- B2 CdAu in Pm-3m, no. 221, crystal structure from r2SCAN: r²SCAN + Boltzmann transport with a constant mean free path (remark: not checked against measurements; the lattice has imaginary phonons at 295 K in one or more functionals) transverse Lorentz-force magnetoresistance Δρ/ρ (mean over three axes, B × MFP = 100 T nm) 0.44 %, transverse Lorentz-force magnetoresistance Δρ/ρ (mean over three axes, B × MFP = 1000 T nm) 17 %, longitudinal orbital MR ratio [ρ(B) − ρ(0)]/ρ(0) at Bℓ = 100 T nm, three-axis mean 0.18 %, longitudinal orbital MR ratio [ρ(B) − ρ(0)]/ρ(0) at Bℓ = 1000 T nm, three-axis mean 6.5 %
- a bilayer of H-WSTe (S-W-Te from the bottom) on MoSe2 midway between AbA BaB and AbA CbC stacking, sites lettered from the bottom, anions in capitals, strained to a common lattice: rev-vdW-DF2 (remark: not checked against measurements; sensitive to the choice of valence shells) energy difference ΔE with respect to the AbA BaB stacking order 19.67 meV per unit cell, interlayer gap Δz between the interfacial atomic planes 3.190 Å
- non-crystalline In-Ga oxide of metal composition In:Ga = 3:1, O atom (bonded to 3 In and 1 Ga; 3.64 Å from the defect) at interstitial H (charge -1; as a hydroxyl; nearest metals In at 2.5 Å, In at 2.5 Å, In at 2.8 Å, In at 3.0 Å and In at 3.1 Å): HSE06 on r²SCAN geometries (remark: such values missed their lab check; a learned potential made the glass; it may ionize in a larger cell; metals trap two of the electrons, and in HSE06 such forms are almost never as stable as charge +1; includes a lasting rearrangement of the glass) C_Q (e²qQ/h) of ¹⁷O -2.51 MHz
- trigonal Ta₂C in P-3m1, no. 164, tungsten impurity atoms dissolved, Δμi ≤ 0 and vacancy E_f ≥ 0 as the only bounds on the rich limits, no limits from other compounds: PBEsol on r²SCAN geometries (remark: not checked against measurements) activation energy for interstitial diffusion at equilibrium under Ta-rich conditions, referenced to the most stable site 9.97 eV, activation energy for interstitial diffusion at equilibrium under C-rich conditions, referenced to the most stable site 10.97 eV